Simulation summary

crystal; symmetry; case; method; result
TaW2N5; Pca21; -; r²SCAN; "density 12.13 g/cm³; energy above competing phases 30 meV/atom"
LaNiSn; No. 62; -; r²SCAN; net moment 0.00 μB/atom
LiV7As8; C2/m; -; r²SCAN; net moment 0.12 μB/atom
BCo2U; No. 63; -; r²SCAN; net moment 0.20 μB/atom
NbO5V; No. 9; -; r²SCAN; energy of formation -2.65 eV/atom
Ga2H4K3MnO10; No. 5; -; HSE; calculated band gap 2.00 eV
BaTiP2; I-42d; -; r²SCAN; volume 27.8 Å³/atom
Co3PtRh2; No. 182; -; r²SCAN; energy of formation -0.02 eV/atom
Ag4BaHf; No. 10; spin-unpolarized; r²SCAN; "density 8.37 g/cm³; cohesive energy 3.48 eV/atom; states at Fermi level 0.407 per eV per atom"
Ni2S2Te; No. 143; -; r2SCAN+rVV10; energy of formation -0.39 eV/atom
Mo2O5Sn; No. 9; -; r2SCAN+rVV10; calculated band gap 0.00 eV
Ag4PtSe3; No. 147; -; r2SCAN+rVV10; calculated band gap 0.00 eV